First-principles data

We ran ωB97M-V/SMD//B3LYP-D4 with no outer waters on aqueous [Ag(C2H7NO)2]⁺ (distorted T-shaped, singlet, ligand bound by 1 alcohol OH and 2 amine N, protonated at alcohol O and coordinated alcohol O; ligand, in any protonation state: ethanolamine) and found that its IAO partial charge of Ag is 0.64 e, its mean intrinsic atomic orbital charge per ethanolamine ligand is 0.18 e and its IAO charge on the most positive H is 0.409 e. We ran ωB97M-V/SMD//B3LYP-D4 with no outer waters on the aqueous [Ag(C$_2$O$_4$)(OH)]²⁻ ion (linear, singlet, ligand bound by 1 carboxyl O; ligand, in any protonation state: oxalate) and found that its IAO partial charge of Ag is 0.64 e, its IAO partial charge summed over the oxalate ligand is -1.83 e, its IAO charge on the hydroxide ligand is -0.81 e and its IAO charge on the most positive H is 0.365 e.